gas-phase dissociation SeMe(NCO) → Se(NCO) + CH3 by PBE0-D3(BJ)//ωB97X-D3(BJ) (remark: not checked against measurements) -> D_0 2.57 eV
dissociation of Mo(O)H$_{2}$ into MoH$_{2}$ and O in the gas phase by PBE0-D3(BJ)//ωB97X-D3(BJ) (remark: not checked against measurements) -> D_0 6.16 eV
cleavage of the Ni(CO)$_{3}$–PH$_{3}$ bond in gas-phase Ni(CO)$_{3}$(PH$_{3}$) by r2SCAN-D4//ωB97X-D3(BJ) (remark: not checked against measurements) -> D_0 1.13 eV
the gas-phase dissociation MeOCH2CH2OMe → CH3OCH2CH2 + OCH3, parent molecule: 1,2-dimethoxyethane by CCSD(T)//ωB97X-D3(BJ) (remark: not checked against measurements) -> D_0 3.61 eV
gas-phase dissociation BEt2 → BEt + C2H5 by r2SCAN-D4//ωB97X-D3(BJ) (remark: not checked against measurements) -> D_0 3.28 eV
(CF$_{3}$)$_{2}$CCH + H dissociation channel of the isolated (CF$_{3}$)$_{2}$C=CH$_{2}$ molecule, parent molecule: hexafluoroisobutene by PBE0-D3(BJ)//ωB97X-D3(BJ) (remark: not checked against measurements) -> D_0 4.71 eV
gas-phase dissociation BMe2(SiCl3) → BMe(SiCl3) + CH3 by B2GP-PLYP-D3(BJ)//ωB97X-D3(BJ) (remark: not checked against measurements) -> D_0 4.28 eV
the gas-phase dissociation N2O → NO + N, parent molecule: nitrous oxide by r2SCAN-D4//ωB97X-D3(BJ) (remark: not checked against measurements) -> D_0 5.13 eV
dissociation of CFBr$_{3}$ into CFBr$_{2}$ and Br in the gas phase by ωB97M-V//ωB97X-D3(BJ) (remark: not checked against measurements) -> D_0 2.48 eV
dissociation of CHF$_{3}$ into CHF$_{2}$ and F in the gas phase by PBE0-D3(BJ)//ωB97X-D3(BJ) (remark: not checked against measurements) -> D_0 5.28 eV
gas-phase dissociation SnH2(vinyl) → SnH2 + C2H3 by B2GP-PLYP-D3(BJ)//ωB97X-D3(BJ) (remark: not checked against measurements) -> D_0 2.08 eV
cleavage of the FeI–CO bond in gas-phase FeI(CO) by PBE0-D3(BJ)//ωB97X-D3(BJ) (remark: not checked against measurements; a ground state's spin is unsure) -> D_0 1.82 eV
gas-phase dissociation BuPO3H2 → CH2CH2P(O)(OH)2 + C2H5, parent molecule: butylphosphonic acid by PBE0-D3(BJ)//ωB97X-D3(BJ) (remark: not checked against measurements) -> D_0 3.60 eV
the gas-phase dissociation OsH → Os + H by ωB97M-V//ωB97X-D3(BJ) (remark: not checked against measurements) -> D_0 2.59 eV
gas-phase dissociation Zr(tBu)Cl3 → Zr(tBu)Cl2 + Cl by PBE0-D3(BJ)//ωB97X-D3(BJ) (remark: not checked against measurements) -> D_0 5.01 eV
gas-phase dissociation GaMe2(NHMe) → GaMe2 + NHMe by ωB97M-V//ωB97X-D3(BJ) (remark: not checked against measurements) -> D_0 3.65 eV